Computed values

At the r²SCAN + SOC level, electron carriers in M-fergusonite erbium niobate shows a Seebeck coefficient S at T = 900 K and doping concentration 1e+18 cm⁻³ of -815 uV/K, a Seebeck coefficient S at T = 900 K and doping concentration 1e+19 cm⁻³ of -617 uV/K, a Seebeck coefficient S at T = 900 K and doping concentration 1e+20 cm⁻³ of -419 uV/K and a Seebeck coefficient S at T = 900 K and doping concentration 1e+21 cm⁻³ of -225 uV/K.

At the r²SCAN + SOC level, free holes in Be5Te3Se2 (space group I-4m2) shows a Seebeck coefficient S at T = 900 K and doping concentration 1e+18 cm⁻³ of 602 uV/K, a Seebeck coefficient S at T = 900 K and doping concentration 1e+19 cm⁻³ of 407 uV/K, a Seebeck coefficient S at T = 900 K and doping concentration 1e+20 cm⁻³ of 230 uV/K and a Seebeck coefficient S at T = 900 K and doping concentration 1e+21 cm⁻³ of 93 uV/K.

According to r²SCAN + SOC, holes in montroydite (HgO) (space group Pnma) has a Seebeck coefficient S at T = 900 K and doping concentration 1e+18 cm⁻³ of 805 uV/K, a Seebeck coefficient S at T = 900 K and doping concentration 1e+19 cm⁻³ of 612 uV/K, a Seebeck coefficient S at T = 900 K and doping concentration 1e+20 cm⁻³ of 415 uV/K and a Seebeck coefficient S at T = 900 K and doping concentration 1e+21 cm⁻³ of 222 uV/K.

According to r²SCAN + SOC, electron carriers in Y4Al4O11 (space group Pm) has a Seebeck coefficient S at T = 900 K and doping concentration 1e+18 cm⁻³ of -740 uV/K, a Seebeck coefficient S at T = 900 K and doping concentration 1e+19 cm⁻³ of -541 uV/K, a Seebeck coefficient S at T = 900 K and doping concentration 1e+20 cm⁻³ of -344 uV/K and a Seebeck coefficient S at T = 900 K and doping concentration 1e+21 cm⁻³ of -153 uV/K.

At the HSE06 + SOC level, electron carriers in BaAgScF6 (space group P-31c) shows a Seebeck coefficient S at T = 900 K and doping concentration 1e+18 cm⁻³ of -576 uV/K, a Seebeck coefficient S at T = 900 K and doping concentration 1e+19 cm⁻³ of -379 uV/K and a Seebeck coefficient S at T = 900 K and doping concentration 1e+20 cm⁻³ of -190 uV/K.

According to r²SCAN + SOC, holes in GaRhS3 (space group Pnma) has a Seebeck coefficient S at T = 900 K and doping concentration 1e+18 cm⁻³ of 784 uV/K, a Seebeck coefficient S at T = 900 K and doping concentration 1e+19 cm⁻³ of 587 uV/K, a Seebeck coefficient S at T = 900 K and doping concentration 1e+20 cm⁻³ of 389 uV/K and a Seebeck coefficient S at T = 900 K and doping concentration 1e+21 cm⁻³ of 199 uV/K.

At the r²SCAN + SOC level, electron carriers in TiSn9O20 (space group C2/m) shows a Seebeck coefficient S at T = 900 K and doping concentration 1e+18 cm⁻³ of -470 uV/K, a Seebeck coefficient S at T = 900 K and doping concentration 1e+19 cm⁻³ of -276 uV/K and a Seebeck coefficient S at T = 900 K and doping concentration 1e+20 cm⁻³ of -111 uV/K.

At the r²SCAN + SOC level, holes in Ca2ZnSbN (space group P4/mmm) (remark: The undoped crystal's own electrons and holes change the coefficient by 10 μV/K or more up to 10²¹ per cm³ at 300 K, up to 10²¹ at 600 K and up to 10²¹ at 900 K, and the second set's often at heavier doping and lower temperature too. Those values hang on the overlap, and on giving electrons and holes the same relaxation time. r2SCAN can close a real gap. HSE06 gives these bands no gap) shows a Seebeck coefficient S at T = 900 K and doping concentration 1e+18 cm⁻³ of 23 uV/K, a Seebeck coefficient S at T = 900 K and doping concentration 1e+19 cm⁻³ of 24 uV/K, a Seebeck coefficient S at T = 900 K and doping concentration 1e+20 cm⁻³ of 27 uV/K and a Seebeck coefficient S at T = 900 K and doping concentration 1e+21 cm⁻³ of 32 uV/K.

According to r²SCAN + SOC, free holes in InAl2Sb3 (space group Cc) (remark: The undoped crystal's own electrons and holes change the coefficient by 10 μV/K or more up to 10¹⁸ per cm³ at 900 K, and the second set's often at heavier doping and lower temperature too. Those values hang on the gap, and on giving electrons and holes the same relaxation time. r2SCAN usually makes a gap too narrow. HSE06 gives these bands a gap of 1.39 eV) has a Seebeck coefficient S at T = 900 K and doping concentration 1e+18 cm⁻³ of 577 uV/K, a Seebeck coefficient S at T = 900 K and doping concentration 1e+19 cm⁻³ of 392 uV/K, a Seebeck coefficient S at T = 900 K and doping concentration 1e+20 cm⁻³ of 208 uV/K and a Seebeck coefficient S at T = 900 K and doping concentration 1e+21 cm⁻³ of 81 uV/K.

According to r²SCAN + SOC, electron carriers in orthorhombic inverse perovskite Ca3SiO (space group Pnma) (remark: The undoped crystal's own electrons and holes change the coefficient by 10 μV/K or more up to 10¹⁸ per cm³ at 600 K and up to 10¹⁹ at 900 K, and the second set's often at heavier doping and lower temperature too. Those values, of which some even have their sign reversed, hang on the gap, and on giving electrons and holes the same relaxation time. r2SCAN usually makes a gap too narrow. HSE06 gives these bands a gap of 0.62 eV) has a Seebeck coefficient S at T = 900 K and doping concentration 1e+18 cm⁻³ of 18 uV/K, a Seebeck coefficient S at T = 900 K and doping concentration 1e+19 cm⁻³ of -176 uV/K and a Seebeck coefficient S at T = 900 K and doping concentration 1e+20 cm⁻³ of -156 uV/K.

At the r²SCAN + SOC level, holes in Rb7Au5O2 (space group Immm) (remark: The undoped crystal's own electrons and holes change the coefficient by 10 μV/K or more up to 10¹⁸ per cm³ at 600 K and up to 10²⁰ at 900 K, and the second set's often at heavier doping and lower temperature too. Those values, of which some even have their sign reversed, hang on the gap, and on giving electrons and holes the same relaxation time. r2SCAN usually makes a gap too narrow) shows a Seebeck coefficient S at T = 900 K and doping concentration 1e+18 cm⁻³ of -430 uV/K, a Seebeck coefficient S at T = 900 K and doping concentration 1e+19 cm⁻³ of -101 uV/K, a Seebeck coefficient S at T = 900 K and doping concentration 1e+20 cm⁻³ of 306 uV/K and a Seebeck coefficient S at T = 900 K and doping concentration 1e+21 cm⁻³ of 115 uV/K.

According to HSE06 + SOC, free holes in BiCuSCl2 (space group Cmcm) has a Seebeck coefficient S at T = 900 K and doping concentration 1e+18 cm⁻³ of 714 uV/K, a Seebeck coefficient S at T = 900 K and doping concentration 1e+19 cm⁻³ of 582 uV/K, a Seebeck coefficient S at T = 900 K and doping concentration 1e+20 cm⁻³ of 385 uV/K and a Seebeck coefficient S at T = 900 K and doping concentration 1e+21 cm⁻³ of 190 uV/K.

At the r²SCAN + SOC level, electron carriers in tungsten digermanide (space group I4/mmm) (remark: The undoped crystal's own electrons and holes change the coefficient by 10 μV/K or more up to 10²¹ per cm³ at 300 K, up to 10²¹ at 600 K and up to 10²¹ at 900 K, and the second set's often at heavier doping and lower temperature too. Those values hang on the overlap, and on giving electrons and holes the same relaxation time. HSE06 gives these bands no gap) shows a Seebeck coefficient S at T = 900 K and doping concentration 1e+18 cm⁻³ of -18 uV/K, a Seebeck coefficient S at T = 900 K and doping concentration 1e+19 cm⁻³ of -18 uV/K, a Seebeck coefficient S at T = 900 K and doping concentration 1e+20 cm⁻³ of -20 uV/K and a Seebeck coefficient S at T = 900 K and doping concentration 1e+21 cm⁻³ of -35 uV/K.

At the HSE06 + SOC level, free holes in InSbS (space group C2/m) shows a Seebeck coefficient S at T = 900 K and doping concentration 1e+18 cm⁻³ of 620 uV/K, a Seebeck coefficient S at T = 900 K and doping concentration 1e+19 cm⁻³ of 422 uV/K, a Seebeck coefficient S at T = 900 K and doping concentration 1e+20 cm⁻³ of 231 uV/K and a Seebeck coefficient S at T = 900 K and doping concentration 1e+21 cm⁻³ of 86 uV/K.

According to HSE06 + SOC, free holes in LiGeNbO5 (space group Pnma) has a Seebeck coefficient S at T = 900 K and doping concentration 1e+18 cm⁻³ of 787 uV/K, a Seebeck coefficient S at T = 900 K and doping concentration 1e+19 cm⁻³ of 589 uV/K, a Seebeck coefficient S at T = 900 K and doping concentration 1e+20 cm⁻³ of 391 uV/K and a Seebeck coefficient S at T = 900 K and doping concentration 1e+21 cm⁻³ of 193 uV/K.

According to HSE06 + SOC, free holes in Ag2MgSiSe4 (space group I-42m) has a Seebeck coefficient S at T = 900 K and doping concentration 1e+18 cm⁻³ of 748 uV/K, a Seebeck coefficient S at T = 900 K and doping concentration 1e+19 cm⁻³ of 550 uV/K, a Seebeck coefficient S at T = 900 K and doping concentration 1e+20 cm⁻³ of 353 uV/K and a Seebeck coefficient S at T = 900 K and doping concentration 1e+21 cm⁻³ of 164 uV/K.